Computed values

Crystal	Symmetry	System	Method	Remark	Result
IrO2	P4_2/mnm	vacancy-mediated migration of cobalt, substituting for Ir, as a complex with a vacant Ir site	r2SCAN	-	Bader charge on Co at the saddle point 1.58 e; local magnetic moment on Co in the transition state 2.73 μ_B; defect relaxation volume in the saddle-point configuration -1.6 Å^3; minimum Co-O distance at the transition state 1.89 Å
bare CoSi2(111), ending in a Si-Co-Si trilayer	-	surface Co atom (bonded to 7 Si, and to Ni of the adsorbate; 0.5 Å below the adsorbate-free surface's top heavy atom) beside intact adsorbed NiCp2, coverage 0.91 per nm²	r2SCAN on r2SCAN+rVV10 geometries	partly dissociated, with a bond stretched by over 18%	initial-state Bader charge of Co (no core hole) -0.99 e; Bader charge on Co in the core-hole state, including the charge of the hole -0.71 e
Co interstitial in a-AlN	-	charge: 0, configurational average over supercells	r2SCAN	a learned potential made the glass	q_Bader(Co) at the migration saddle -0.32 e; net spin moment at the migration saddle point 1 μ_B; d_min(Co–X), X = any atom, migration saddle point 1.79 Å; strain energy of the glass at the transition state of migration 2.81 eV